Simulation summary

Q: What does LC-ωPBE-D3(BJ)/SMD//B3LYP-D4 give for the oxidative attack of H2O2 on the Si–Ge bond of the Si(GeH3)(OH)2–GeH3 cluster model of SiGe in water (explicit solvation by 6 extra waters, 1 molar etchant, oxidation in more than one elementary step) (remark: this method missed its lab check)?
A: The reactant-complex free energy at 25 °C, referenced to the free reactants is 15.0 kJ/mol, the ΔG‡(TS1) vs. separated reactants (Si–O formation + H transfer, 25 °C) is 74.9 kJ/mol, the ΔG(separated reactants → intermediate adduct) at 25 °C is 69.3 kJ/mol, the Gibbs energy of the second transition state relative to the separated reactants, Ge-O forms, Si-Ge breaks, O-O breaks and 2 H transfers, 25 °C is 101.4 kJ/mol and the ΔG of the product complex vs. separated reactants (25 °C) is -449.7 kJ/mol.

Q: What does ωB97M-V/C-PCM//B3LYP-D4 give for the aqueous cleavage of the Si-Ge bond of SiH(GeH3)(OH)-GeH3 (a cluster model of SiGe) by NH2O⁻ (3 further explicit waters, etchant at 1 mol/L, associative path) (remark: this method missed its lab check)?
A: The reactant-complex free energy at 25 °C, referenced to the free reactants is -32.7 kJ/mol, the ΔG‡(TS1) vs. separated reactants (Si–O formation + H transfer, 25 °C) is 5.2 kJ/mol, the Gibbs free energy at 25 °C of adduct intermediate Int1 referenced to the infinitely separated reactants is -25.0 kJ/mol, the relative free energy of TS2 at 25 °C (Si-Ge cleavage, separated reactants taken as zero) is -23.0 kJ/mol, the ΔG(IM2) relative to isolated reactants (bond cleaved, new group on central atom, T = 25 °C) is -39.0 kJ/mol and the ΔG‡ for H transfer via TS3 measured from the separated reactants at 25 °C is -27.2 kJ/mol.

Q: What does r2SCAN-D4/SMD//B3LYP-D4 give for the aqueous cleavage of the Ge-O bond of Ge(OH)3-OGe(OH)3 (a cluster model of GeO2) by water (6 further explicit waters, in pure water, associative path) (remark: this method missed its lab check)?
A: The reactant-complex free energy at 25 °C, referenced to the free reactants is -9.9 kJ/mol, the ΔG_TS1 relative to the sum of the isolated reactants (Ge–O bond making, T = 25 °C) is 6.6 kJ/mol, the Gibbs free energy at 25 °C of adduct intermediate Int1 referenced to the infinitely separated reactants is 2.5 kJ/mol, the relative Gibbs energy of the adduct INT2 (25 °C, separated reactants as zero) is 20.2 kJ/mol, the Gibbs energy ΔG at 25 °C of the third intermediate (an adduct) referenced to infinitely separated reactants is 16.0 kJ/mol and the G_rel of the 4th TS (Ge–O bond-breaking step, 25 °C, separated reactants as reference) is 17.9 kJ/mol.

Q: What does ωB97M-V/SMD//B3LYP-D4 give for neutral Mo–O bond hydrolysis in MoO2(OH)–OMoO2OH (MoO3 cluster model) in water (no added explicit waters, c(etchant) = 1 mol dm⁻³, via hydrolysis) (remark: this method missed its lab check; includes the metal's uptake of water; the metal may hold too few waters; forms with a further bridge, which can be much lower, were left out)?
A: The reactant-complex free energy at 25 °C, referenced to the free reactants is 7.6 kJ/mol, the Gibbs energy of activation Δ‡G from separated reactants (molybdenum–oxygen bond cleavage, T = 25 °C) is 32.5 kJ/mol and the ΔG of the product complex vs. separated reactants (25 °C) is 28.1 kJ/mol.

Task: estimate the ωB97M-V/C-PCM//B3LYP-D4 result for Si–Si bond breaking by F⁻ attack on SiH(SiH3)2-SiH3 in water (cluster model for Si) (associative pathway, 2 additional explicit waters, etchant concentration 1 mol/L) (remark: this method missed its lab check).
Answer: reactant-complex free energy at 25 °C, referenced to the free reactants 28.9 kJ/mol, ΔG_TS1 relative to the sum of the isolated reactants (Si–F bond making, T = 25 °C) 46.0 kJ/mol, Gibbs free energy at 25 °C of adduct intermediate Int1 referenced to the infinitely separated reactants 37.3 kJ/mol, ΔG_TS2 (Si-Si breaking, T = 25 °C, relative to the free reactants) 91.5 kJ/mol, ΔG(IM2) relative to isolated reactants (bond cleaved, new group on central atom, T = 25 °C) 80.3 kJ/mol and free energy of the third transition state (Si–O bond forming, hydrogen transfer) with respect to the isolated reactants at 25 °C 86.4 kJ/mol

Task: estimate the ωB97M-V/SMD//B3LYP-D4 result for the aqueous cleavage of the Si-N bond of Si(SiH3)3-NHSiH3 (a cluster model of silicon-rich nitride) by HF (3 further explicit waters, etchant at 1 mol/L, associative path) (remark: this method missed its lab check).
Answer: reactant-complex free energy at 25 °C, referenced to the free reactants 28.8 kJ/mol, ΔG_TS1 relative to the sum of the isolated reactants (Si–F bond making, T = 25 °C) 56.9 kJ/mol, ΔG(separated reactants → intermediate adduct) at 25 °C 1.5 kJ/mol and ΔG of the product complex vs. separated reactants (25 °C) -9.1 kJ/mol

Q: What does PBE0-D3(BJ)/SMD//B3LYP-D4 give for Si–O bond cleavage in SiF3-OSn(OH)3 (tin silicate cluster model) by OH⁻ in aqueous solution (associative pathway, 3 additional explicit waters, etchant concentration 1 mol/L) (remark: this method missed its lab check; includes the metal's uptake of water; the metal may hold too few waters; forms with a further bridge, which can be much lower, were left out)?
A: The reactant-complex free energy at 25 °C, referenced to the free reactants is -90.4 kJ/mol, the ΔG‡(TS1) vs. separated reactants (Si–O formation + H transfer, 25 °C) is -71.1 kJ/mol, the Gibbs free energy at 25 °C of adduct intermediate Int1 referenced to the infinitely separated reactants is -86.2 kJ/mol, the Gibbs energy ΔG at 25 °C of transition state 2 (2 hydrogen transfers) referenced to infinitely separated reactants is -64.2 kJ/mol, the relative Gibbs energy of the adduct INT2 (25 °C, separated reactants as zero) is -83.3 kJ/mol and the TS3 free energy referenced to the free reactants (Si-O bond making, 25 °C) is -64.5 kJ/mol.

Q: What does ωB97M-V/SMD//B3LYP-D4 give for the aqueous oxidation of the Si-Ge bond of SiH-Ge at a corner of a ten-atom cage cut from silicon and capped with H, as on a (111) face, with Si elsewhere (a cluster model of SiGe) by peracetic acid (3 further explicit waters, etchant at 1 mol/L, one-step oxidation) (remark: this method missed its lab check)?
A: The reactant-complex free energy at 25 °C, referenced to the free reactants is 22.4 kJ/mol, the free-energy barrier relative to infinitely separated reactants, Si-O forms, Ge-O forms, Si-Ge breaks, O-O breaks, H transfer, 25 °C is 120.3 kJ/mol and the ΔG of the product complex vs. separated reactants (25 °C) is -375.8 kJ/mol.